Simulation summary

Crystal & Case & Theory & Remark & Result \\
\hline
Ga_i near the a-Al2O3/a-InGa3Zn2O8 interface & 1.3 Å into the amorphous InGa3Zn2O8 from interface 1, bonded to 4 O at charge +3, bonded to 1 Ga + 3 O at charge +1 & HSE06 & one site in one model; a metastable level; includes a wider rearrangement of the stack; the defect moves or rebonds away from this site; not converged with the cell's size; an unsure charge correction; this method missed its lab check & (+2/+1) charge transition level above the VBM of amorphous InGa3Zn2O8 2.34 eV; energy from the +2/+1 transition level up to the amorphous InGa3Zn2O8 CBM 0.52 eV; (+2/+1) charge transition level above the VBM of amorphous Al2O3 2.06 eV; energy from the +2/+1 transition level up to the amorphous Al2O3 CBM 3.38 eV \\
V_O with NH added, near the amorphous HfO2/amorphous InGa3Zn2O8 interface & 0.7 Å into the amorphous InGa3Zn2O8 from interface 1 & TASK & one site in one model; the passivant doesn't stay bonded at the defect; includes a wider rearrangement of the stack; the same calculation in HSE06 missed its lab check & (+5/0) charge transition level above the VBM of amorphous InGa3Zn2O8 1.39 eV \\